Compound; Symmetry; Theory; Density of states at the Fermi level [per eV per atom]
Sr2Rh3AgSn4; P-4m2; DFT (r2SCAN); 0.57
Mo5Rh6Pd; Immm; DFT (r2SCAN); 0.60
Nb6WPt; I4/mmm; DFT (r2SCAN); 0.73
La2CuZn4Ge3; P-4m2; DFT (r2SCAN); 0.17
Rb2PtNpO6; I4/mmm; DFT (r2SCAN); 0.23
Y4NiRh3; Pmmm; DFT (r2SCAN); 0.54
Ti2NbZn2; P-1; DFT (r2SCAN); 0.78
Y2Sc4Au3C3; C2/c; DFT (r2SCAN); 0.57
Sr2PdO4; I4/mmm; DFT (r2SCAN); 0.38
Sr4Zn3Sb8; I-42m; r²SCAN+rVV10; 0.56
Sc3PdO; Cmcm; DFT (r2SCAN); 0.77
RhCuAgZn; F-43m; DFT (r2SCAN); 0.23
Ta2Ru6C; Fm-3m; DFT (r2SCAN); 0.46
CoTi3S6; P-31c; DFT (r2SCAN); 0.38
HfTi2N3; Immm; DFT (r2SCAN); 0.40
HfFeRh4Zn2; P4/mmm; DFT (r2SCAN); 0.17